Q: What does hybrid DFT (HSE06) give for CaFHO (space group R3m) (+1.6% biaxial strain in (0001), no Poisson relaxation)?
A: The lowest optical-branch frequency at the BZ center (negative for an imaginary mode) is 223.3 cm-1.

Q: What does DFT (r2SCAN) give for F6RuV (space group R-3)?
A: The magnetic moment per atom is 0.1 μB/atom.

Q: What does SCAN give for MgSnZr2 (space group P4/mmm)?
A: The near-Fermi-level density of states (DOS, window half-width ≈ 0.2 eV) is 0.771 states/eV per atom and the ⟨vF⟩ is 4.253 10⁵ m/s.

Task: estimate the hybrid DFT (HSE06) result for CdF6Pb (space group R-3).
Answer: calculated band-gap energy 4.3 eV

Task: estimate the PET-OMat-S (machine-learned potential) result for Ga4HgSb4Te (space group R3m) (-1% [11-20] uniaxial strain) (remark: without LO-TO splitting).
Answer: highest phonon wavenumber at q = 0 (without LO–TO splitting) 210 cm-1

Task: estimate the PET-OMAD-S (machine-learned potential) result for Al4AsP2Sb (space group Amm2) (remark: without LO-TO splitting).
Answer: highest phonon wavenumber at q = 0 (without LO–TO splitting) 409 cm-1

Task: estimate the HSE06+BSE result for CdHe2TiF6 (space group Fm-3m).
Answer: binding energy of the lowest zero-momentum exciton 3.345 eV, lowest bright exciton energy 4.503 eV and RI at 589 nm (incl. excitons) 1.633

Task: estimate the r²SCAN+D3(BJ) result for CdMg2O5Zn2 (space group I-4m2).
Answer: electron effective mass 0.27 m₀

Task: estimate the DFT (PBEsol) result for Ba2PbSe3SrTe (space group Pm).
Answer: lowest optical-branch frequency at the BZ center (negative for an imaginary mode) 27.30 cm-1, mean clamped-ion dielectric constant 7.179 and direction-averaged n(0) 2.679

Task: estimate the DFT (r2SCAN) result for Al2TaW5 (space group P-4m2).
Answer: near-Fermi-level density of states (DOS, window half-width ≈ 0.2 eV) 0.299 states/eV per atom

Q: What does HSE12s give for Ni3PdSi4 (space group Amm2) (ε_biax = +1% in the (100) plane)?
A: The near-Fermi-level density of states (DOS, window half-width ≈ 0.2 eV) is 0.194 states/eV per atom.

Q: What does DFT (PBEsol) give for I6In2LuRb (space group R3)?
A: The single-crystal elastic constant C13 is 9.86 GPa, the single-crystal elastic constant C33 is 11.56 GPa, the single-crystal elastic constant C44 is 4.70 GPa, the Hill-averaged Poisson ratio is 0.417, the isotropic aggregate VP is 1.777 km s⁻¹ and the polycrystalline transverse sound velocity is 0.671 km s⁻¹.

Task: estimate the PBE0 result for LiNa2Se3 (space group Cm).
Answer: calculated Eg (direct) 2.747 eV

Task: estimate the DFT (r2SCAN) result for AuInSc2 (space group P4/mmm) (at 2 GPa) (remark: doubtful; without LO-TO splitting).
Answer: highest phonon wavenumber at q = 0 (without LO–TO splitting) 236 cm-1

Q: What does DFT (r2SCAN) give for AgAlMg2Te4 (space group I-42m)?
A: The single-crystal elastic constant C13 is 35.80 GPa, the single-crystal elastic constant C33 is 53.57 GPa, the single-crystal elastic constant C44 is 20.83 GPa, the Hill-averaged Poisson ratio is 0.338, the isotropic aggregate VP is 3.730 km s⁻¹ and the polycrystalline transverse sound velocity is 1.847 km s⁻¹.

Q: What does PBEsol on HSE06 bands with spin–orbit coupling give for GeSiC2 (space group R3m) (+1.2% shear strain between [1-100] and [0001]) (remark: doubtful)?
A: The electron mobility (directional average, 300 K) is 946.4 cm² V⁻¹ s⁻¹ and the one-third of the trace of the hole mobility tensor at 300 K is 325.9 cm² V⁻¹ s⁻¹.

Task: estimate the DFT (r2SCAN) result for GaLi2 (space group Cmcm).
Answer: near-Fermi-level density of states (DOS, window half-width ≈ 0.2 eV) 0.213 states/eV per atom

Q: What does DFT (r2SCAN) give for CuMo3 (space group P2/m)?
A: The volume per atom is 15 Å³ per atom.

Task: estimate the MS-PBEl result for Ga2AlNP2 (space group I-4m2) (-1.5% uniaxial strain along [001]).
Answer: volume per atom 17 Å³ per atom

Task: estimate the rVV10 result for Ni5SbTe2 (space group I4/mmm).
Answer: near-Fermi-level density of states (DOS, window half-width ≈ 0.2 eV) 0.773 states/eV per atom

Q: What does SevenNet-l3i5 (machine-learned potential) give for MnPtNi4 (space group Cmmm) (+1.5% uniaxial strain along [100])?
A: The lowest optical-branch frequency at the BZ center (negative for an imaginary mode) is 116.1 cm-1.

Task: estimate the optB86b-vdW result for ZrVSn (space group I4/mmm).
Answer: near-Fermi-level density of states (DOS, window half-width ≈ 0.2 eV) 0.652 states/eV per atom

Q: What does WC give for GdNSn (space group P4/nmm) (at 2 GPa)?
A: The near-Fermi-level density of states (DOS, window half-width ≈ 0.2 eV) is 0.480 states/eV per atom, the spin polarization near the Fermi level is 18.17 % and the maximum site-projected spin moment is 6.789 Bohr magnetons.

Q: What does vdW-DF-cx+U give for CuO4S (space group I-4)?
A: The magnetic moment per atom is 0.2 μB/atom.

Task: estimate the DFT (r2SCAN) result for Ag2Zn (space group Fmmm).
Answer: lowest optical-branch frequency at the BZ center (negative for an imaginary mode) 95.50 cm-1

Task: estimate the DFT (PBEsol) result for LuNaTe2 (space group P-3m1).
Answer: E_form -1.2 eV atom⁻¹

Task: estimate the BLYP result for KTe2Y (space group R3m).
Answer: calculated band-gap energy 1.5 eV

Q: What does SCAN0 give for HgMg3O4 (space group Cmmm)?
A: The calculated band-gap energy is 3.1 eV.

Task: estimate the hybrid DFT (HSE06) result for NiB (space group C2/m).
Answer: near-Fermi-level density of states (DOS, window half-width ≈ 0.4 eV) 0.149 states/eV per atom and maximum phonon frequency at Γ (simulation cell) 777.9 cm-1

Q: What does DFT-LDA give for Sr2AuSb (space group Fm-3m) (remark: without LO-TO splitting)?
A: The highest phonon wavenumber at q = 0 (without LO–TO splitting) is 125 cm-1.

Task: estimate the DFT (PBEsol) result for AlAsBiTe4Tl (space group P2/m).
Answer: incompressibility 42 GPa

Task: estimate the DD-RSH-CAM result for F2NbS2 (space group P-1).
Answer: calculated band-gap energy 3.5 eV